Computed values

crystal & space group & case & theory & remark & result \\
\hline
tetragonal Ba$_{3}$ZrTi$_{2}$O$_{9}$ & P4mm & - & DFT (PBEsol) & doubtful & hole effective mass (harmonic mean over directions) 1.401 mₑ \\
wolframite-type scandium orthoniobate & P2/c & -2% (001) biaxial strain & DFT (PBEsol) & - & cell volume per atom 11 Å^3/atom \\